r2SCAN+rVV10 gives Ta2MoTe6 (C2/m) a Ta 5d contribution to N(E_F) in states per eV per Ta atom of 0.36, a Mo 4d contribution to N(E_F) in states per eV per Mo atom of 0.47, a Te 5s contribution to N(E_F) in states per eV per Te atom of 0.006 and a Te 5p contribution to N(E_F) in states per eV per Te atom of 0.19. DFT (r2SCAN) gives cubic Cs₃Cu₂₀Te₁₃ (Fm3̄) a C11 of 68.2 GPa, a C12 of 46.9 GPa and a C44 of 25.2 GPa. DFT (r2SCAN) predicts that CsRhH4 (C2/c) has an average atomic basin volume of cesium from Bader analysis of 40.4 Å^3, an average atomic basin volume of rhodium from Bader analysis of 20.1 Å^3 and an average atomic basin volume of hydrogen from Bader analysis of 8.8 Å^3. DFT (r2SCAN) predicts that monoclinic AlGaY₄ (C2/c) has a N(E_F) of 0.84 per eV per atom.